DFT results

Au1 In1 Zr1 in P63mc, hexagonal, (11-20) facet, film 6.9 angstroms in thickness
functional: r2SCAN+SOC
remark: doubtful: it includes the strain energy of another functional's geometry
surface energy: 1.64 J/m2

Ca1 Ga2 Ni1 Ru1 in I-4m2, tetragonal, (100) facet, film 4.1 angstroms in thickness
functional: PBEsol
surface energy: 1.41 J/m2

Cd3 Se4 Sn1 in P4/mmm, tetragonal, V_Sn×, cell size N_atoms = 32
functional: HSE06
density of states within about 0.4 eV of the Fermi level: 0.112 states/eV per atom

P1 Te2 Y3 in P-3m1, trigonal
functional: PBEsol
density of states within about 0.2 eV of the Fermi level: 0.452 states/eV per atom
shear modulus (Hill average): 40.62 GPa
Young's modulus (Hill average): 103.0 GPa
elastic constant C11: 127.4 GPa
elastic constant C12: 35.92 GPa
elastic constant C13: 58.75 GPa

S1 Se7 Sn3 V1 in Pm, monoclinic, sheet, 1-layer slab
functional: LDA
calculated band gap: 0.00 eV

Au3 Hf2 in I4/mmm, tetragonal, (110) facet, film 4.9 angstroms in thickness
functional: HSE06
remark: doubtful: it includes the strain energy of another functional's geometry
surface energy: 1.39 J/m2

Ba1 Mo1 O4 in P21/m, monoclinic, (001) facet, film 14.9 angstroms in thickness
functional: HSE06
electron affinity: 1.00 eV

ZnInNO in Pca21, (100) surface, 8.8 Å film
functional: r2SCAN+D3(BJ)-ATM
ionization energy: 5.51 eV

B4 Cu1 Li6 O10 in P1, triclinic, V_Li× (site 2 of 6), 42-atom supercell, elemental reference states
functional: SevenNet-0+D3(BJ) (machine-learned potential)
formation energy: 2.98 eV

Ag1 As1 Ga2 Se2 in I-4m2, tetragonal, (100) facet, film 4.0 angstroms in thickness
functional: PBEsol
electron affinity: 4.31 eV

Fe1 Ge1 Ta1 in P63mc, hexagonal, Nb_Ta, 1 out of 12
functional: r2SCAN
density of states within about 0.4 eV of the Fermi level: 0.430 states/eV per atom
spin polarisation near the Fermi level: -35.07 %
net spin moment of the cell: 18.58 μB
largest spin moment on one atom: 1.900 μB

Pt1 Se6 V2 in C2/m, monoclinic
functional: r2SCAN+D3(BJ)
density of states within about 0.2 eV of the Fermi level: 0.377 states/eV per atom
spin polarisation near the Fermi level: 60.67 %
largest spin moment on one atom: 1.363 μB

Cu4 Pd1 Yb1 in F-43m, cubic, Ni_Cu, 1 out of 16
functional: HSE06
substitution energy: 0.21 eV

Cu3Au-type PtCu3
functional: AM05
density of states within about 0.4 eV of the Fermi level: 0.489 states/eV per atom

ordered TaW0.25Mo0.75 in Pmmm, orthorhombic, V_Ta× (next to 4 Mo and 4 W), cell size N_atoms = 32
functional: v2-sregTM
density of states within about 0.4 eV of the Fermi level: 0.823 states/eV per atom

PtSSe, P substituting for Se (site 3 of 4) in a sheet, 1 in 12
functional: r2SCAN
substitution energy: 1.10 eV

Ge1 Pt1 Yb1 in Pnma, orthorhombic, (001) facet, film 11.2 angstroms in thickness
functional: r2SCAN
surface energy: 1.46 J/m2

Fe3 Pt2, (001) film, approx. thickness: 9 Å, orientation: {100} (parent cubic basis), substitution: Ru for outermost Fe
functional: LDA
density of states within about 0.2 eV of the Fermi level: 1.492 states/eV per atom
spin polarisation near the Fermi level: -11.01 %
largest spin moment on one atom: 2.856 μB

Sc1 Se4 Y4 in I4/m, tetragonal, (110) facet, film 12.3 angstroms in thickness
functional: HSE06
remark: doubtful: it includes the strain energy of another functional's geometry
surface energy: 0.77 J/m2

SrAlNbO5 in C2/c, Ti substituting for Nb, 1 in 4
functional: PBEsol
net spin moment of the cell: 0.990 μB
largest spin moment on one atom: 0.141 μB

K1 Na2 O4 V1 in I-42m, tetragonal, Cs_Na, 1 out of 8
functional: r2SCAN
substitution energy: 0.82 eV

Pd1 V4 in Fmmm, orthorhombic, (010) facet, film 6.4 angstroms in thickness
functional: PBEsol
surface energy: 2.48 J/m2

Ti4Co3Pd in R-3m
functional: EAM (force field)
volume: 14.9 Å³/atom

LaYO3 in R-3, (0001) surface, 10.2 Å film
functional: HSE06
mean distance to the nearest neighbour: 2.241 Å
distance between the film's outermost nuclei: 9.108 Å
shortest distance between two atoms: 2.171 Å